First-principles data

We ran r2SCAN+rVV10 on Tl2TiBrCl5 (space group I4mm, tetragonal) and found that its mean atomic volume is 26.2 Å³/atom.

When La2MgAu4Ge3 (space group P-4m2, tetragonal) is calculated with r2SCAN meta-GGA, the real relative permittivity (n² − k²) at 633 nm is 1.3 and the imaginary part of the dielectric constant at a wavelength of 633 nm is 19.

We ran r2SCAN+rVV10 shifted to the HSE06 gap on Eu(NH3)2Br2 (space group C2/m, monoclinic) and found that its long-wavelength index of refraction is 1.61, its electronic contribution to the dielectric constant is 2.61, its n(589 nm) is 1.65, its zero-frequency electronic birefringence Δn(0) is 0.090, its Δn(589 nm) is 0.111 and its V-number is 22.

When Ir4Cu2B3 (space group Amm2, orthorhombic) is calculated with r2SCAN meta-GGA, the imaginary dielectric function ε2 (interband only) at 0.5 eV is 32, the imaginary dielectric function ε2 (interband only) at 0.75 eV is 27, the imaginary dielectric function ε2 (interband only) at 1 eV is 15, the imaginary dielectric function ε2 (interband only) at 1.25 eV is 18, the imaginary dielectric function ε2 (interband only) at 1.5 eV is 21 and the imaginary dielectric function ε2 (interband only) at 2 eV is 16.

When FeTi5N6 (space group C2/m, monoclinic) is calculated with r2SCAN meta-GGA, the mean atomic volume is 9.5 Å³/atom.

We ran r2SCAN meta-GGA on CaRh3O4 (space group Pm-3n, cubic) and found that its R(450 nm) is 28 %, its R(550 nm) is 30 %, its R(633 nm) is 31 % and its R(650 nm) is 33 %.

When RaAl2O4 (space group P6_322, hexagonal) is calculated with r2SCAN meta-GGA, the mean atoms-in-molecules (AIM) charge on Ra is 1.67 e, the mean atoms-in-molecules (AIM) charge on Al is 2.56 e and the mean atoms-in-molecules (AIM) charge on O is -1.70 e.

We ran r2SCAN+rVV10 on C5H6ClCrNO3 (space group Cc, monoclinic) and found that its enthalpy of formation is -0.54 eV per atom.

When Pd4AuSb (space group C2/m, monoclinic) is calculated with r2SCAN meta-GGA, the mean atoms-in-molecules (AIM) charge on Pd is -0.11 e, the mean atoms-in-molecules (AIM) charge on Au is -0.23 e and the mean atoms-in-molecules (AIM) charge on Sb is 0.66 e.

We ran r2SCAN+rVV10 on Rb3LaBi2S6 (space group C2/m, monoclinic) and found that its enthalpy of formation is -1.36 eV per atom.

When Ti2Pd5 (space group C2/c, monoclinic) is calculated with r2SCAN meta-GGA, the mean imaginary part of the interband dielectric function from 800 to 2500 nm is 43.

When AuZn2 (space group Cmcm, orthorhombic) is calculated with r2SCAN meta-GGA, the average atomic basin volume of gold from Bader analysis is 20.5 Å³ and the average atomic basin volume of zinc from Bader analysis is 12.5 Å³.

We ran GW (G₀W₀@r2SCAN) on Ca3Hf2ZrN6 (space group C2/m, monoclinic) and found that its calculated Eg is 1.57 eV.

When ScRhGa (space group P-62m, hexagonal) is calculated with r2SCAN meta-GGA, the electric field gradient (EFG) Vzz at scandium nuclei is -0.87 ×10²¹ V/m², the electric field gradient asymmetry η at the scandium nucleus is 0.98, the magnitude of CQ(Sc) is 4.62 MHz, the highest pure quadrupole resonance frequency of scandium is 0.887 MHz, the electric field gradient (EFG) Vzz at gallium nuclei is -1.86 ×10²¹ V/m² and the electric field gradient asymmetry η at the gallium nucleus is 0.75.

We ran r2SCAN + spin-orbit coupling on CsIBr4 (space group C2/c, monoclinic) and found that its valence-band spin splitting is 0.00 meV, its linear spin-splitting coefficient for holes is 0.00 eV Å, its CB spin splitting is 0.00 meV and its k-linear conduction-band spin-splitting coefficient is 0.00 eV Å.

When TaP4S6Cl5 (space group P-1) is calculated with r2SCAN+rVV10, the effective mass of electrons at an angle of 19° to [110] is 4.0 m₀, the effective mass of electrons at an angle of 20° to [1−10] is 8.2 m₀ and the effective mass of electrons at an angle of 19° to [10−1] is 16 m₀.